Calculated properties

YLuPt2Sb2 in P-4m2 by HSE03 (remark: doubtful: it includes the strain energy of another functional's geometry) -> mixing energy relative to YPtSb and LuPtSb in the F-43m structure 0.705 meV atom⁻¹